DFT results

| compound | symmetry | system | theory | result | experimental value |
|---|---|---|---|---|---|
| Sc2BiSbO8 | Immm | - | r2SCAN | crystal density 6.148 g cm⁻³; nearest-neighbor distance averaged over all atoms 2.020 Å; cell length a 6.427 Å; b 6.662 Å; c 6.923 Å; average of the 6 shortest interatomic distances from the Sc site 2.104 Å | - |
| Mo8Pd | I4/mmm | - | r2SCAN | crystal density 10.30 g cm⁻³; nearest-neighbor distance averaged over all atoms 2.684 Å; cell length a 9.427 Å; c 3.170 Å; mean distance between the Mo site and its first-shell neighbors 2.836 Å | - |
| HfTi₂C | #65 | - | PBEsol | crystal density 7.835 g cm⁻³; nearest-neighbor distance averaged over all atoms 2.131 Å; cell length a 4.572 Å; b 8.667 Å; c 3.062 Å; average of the 6 shortest interatomic distances from the C site 2.148 Å | - |
| HfPdAgSi₂ | #119 | - | r2SCAN | crystal density 9.262 g cm⁻³; nearest-neighbor distance averaged over all atoms 2.486 Å; cell length a 3.876 Å; c 10.71 Å; average of the 8 shortest interatomic distances from the Ag site 2.612 Å | - |
| Ti₄Al₃ | #139 | - | r2SCAN | crystal density 3.932 g cm⁻³; nearest-neighbor distance averaged over all atoms 2.808 Å; cell length a 2.808 Å; c 29.18 Å; average of the 9 shortest interatomic distances from the Ti site 2.847 Å | - |
| CdZn₂Se₃ | #157 | - | r2SCAN | crystal density 5.386 g cm⁻³; nearest-neighbor distance averaged over all atoms 2.481 Å; cell length a 7.114 Å; c 6.755 Å; average of the 4 shortest interatomic distances from the Se site 2.524 Å | - |
| Sr₂PdPtPb₆ | #38 | - | r2SCAN | crystal density 9.739 g cm⁻³; nearest-neighbor distance averaged over all atoms 2.906 Å; cell length a 7.106 Å; b 7.085 Å; c 11.65 Å; mean distance between the Pb site and its first-shell neighbors 2.749 Å | - |
| NbMo₂Cu | #40 | - | PBEsol | crystal density 9.703 g cm⁻³; nearest-neighbor distance averaged over all atoms 2.525 Å; cell length a 4.923 Å; b 6.956 Å; c 6.964 Å; average of the 12 shortest interatomic distances from the Cu site 2.751 Å | - |
| VTiSiC₃ | #156 | - | r2SCAN | crystal density 3.893 g cm⁻³; nearest-neighbor distance averaged over all atoms 1.924 Å; cell length a 3.162 Å; c 8.027 Å; average of the 4 shortest interatomic distances from the V site 1.946 Å | - |
| Fr₃CsBr₄Cl₄ | #38 | - | PBEsol | crystal density 4.224 g cm⁻³; nearest-neighbor distance averaged over all atoms 2.890 Å; cell length a 6.814 Å; b 6.814 Å; c 21.39 Å; average distance d_avg from Fr to the 5 nearest atoms 3.489 Å | - |
| Li₂In₂TeSe₃ | #5 | - | r2SCAN | crystal density 4.514 g cm⁻³; nearest-neighbor distance averaged over all atoms 2.596 Å; cell length a 13.36 Å; b 6.069 Å; c 6.173 Å; cell angle beta (conventional cell) 116.7 ° | - |
| Ga₂Al₂N₃Sb | #8 | - | r2SCAN | crystal density 4.861 g cm⁻³; nearest-neighbor distance averaged over all atoms 1.983 Å; cell length a 11.64 Å; b 3.287 Å; c 6.498 Å; cell angle beta (conventional cell) 101.0 ° | - |
| CsPbInCl₆ | #149 | uniaxially strained by -2.4% along [112̄0] | HSE06 | crystal density 3.271 g cm⁻³; nearest-neighbor distance averaged over all atoms 2.685 Å; minimum first-shell coordination distance d_min of Pb 2.886 Å; d_max from Pb to its first coordination shell 2.925 Å; average transverse strain 1.053 % | - |
| SrO₂ (strontium peroxide) | #63 | - | PBEsol | crystal density 3.889 g cm⁻³; nearest-neighbor distance averaged over all atoms 1.817 Å; cell length a 5.158 Å; b 8.150 Å; c 4.859 Å; average of the 8 shortest interatomic distances from the Sr site 2.525 Å | SrO2 (tetragonal, I4/mmm): density 4.71 g/cm³ (X-ray density) |
| Co₂ZnGe₂ | #164 | - | r2SCAN | crystal density 8.264 g cm⁻³; nearest-neighbor distance averaged over all atoms 2.370 Å; cell length a 4.012 Å; c 4.734 Å; average of the 6 shortest interatomic distances from the Zn site 2.443 Å | - |
| CaMgAu2Sn | I-4m2 | - | r2SCAN | crystal density 8.340 g cm⁻³; nearest-neighbor distance averaged over all atoms 2.849 Å; cell length a 4.332 Å; c 12.24 Å; average of the 16 shortest interatomic distances from the Ca site 3.547 Å | - |
| Co₃Ga₂B₂ | #65 | - | r2SCAN | crystal density 8.239 g cm⁻³; nearest-neighbor distance averaged over all atoms 2.102 Å; cell length a 2.945 Å; c 2.766 Å; average of the 14 shortest interatomic distances from the Ga site 2.637 Å | - |
| Rh₅Al₃ | #65 | - | r2SCAN | crystal density 9.144 g cm⁻³; nearest-neighbor distance averaged over all atoms 2.562 Å; cell length a 6.378 Å; b 8.288 Å; c 4.091 Å; mean distance between the Rh site and its first-shell neighbors 2.714 Å | - |
| YAgZnAl₂ | #107 | - | r2SCAN | crystal density 5.509 g cm⁻³; nearest-neighbor distance averaged over all atoms 2.654 Å; cell length a 4.126 Å; c 11.20 Å; average of the 5 shortest interatomic distances from the Ag site 2.575 Å | - |
| NaAgBr6 | R-3 | - | r2SCAN | crystal density 4.296 g cm⁻³; nearest-neighbor distance averaged over all atoms 2.634 Å; cell length a 6.403 Å; c 19.93 Å; mean distance between the Br site and its first-shell neighbors 2.571 Å | - |
| LiAlSnPbO₆ | #146 | - | r2SCAN | crystal density 6.823 g cm⁻³; nearest-neighbor distance averaged over all atoms 1.955 Å; cell length a 5.185 Å; c 14.29 Å; average distance d_avg from Pb to the 6 nearest atoms 2.193 Å; average distance d_avg from Sn to the 6 nearest atoms 2.071 Å | - |
| TaTiAu₈ | #65 | - | r2SCAN | crystal density 17.25 g cm⁻³; nearest-neighbor distance averaged over all atoms 2.856 Å; cell length a 4.166 Å; b 20.04 Å; c 4.161 Å; average of the 12 shortest interatomic distances from the Ti site 2.863 Å | - |
| TiNbZn | #44 | - | r2SCAN | crystal density 6.971 g cm⁻³; nearest-neighbor distance averaged over all atoms 2.777 Å; cell length a 2.940 Å; b 3.680 Å; c 9.078 Å; average of the 12 shortest interatomic distances from the Zn site 2.856 Å | - |
| MgCdPbSiPAs₃ | #1 | - | r2SCAN | crystal density 5.049 g cm⁻³; nearest-neighbor distance averaged over all atoms 2.421 Å; cell length a 5.986 Å; b 6.024 Å; c 7.103 Å; average distance d_avg from Mg to the 4 nearest atoms 2.624 Å | - |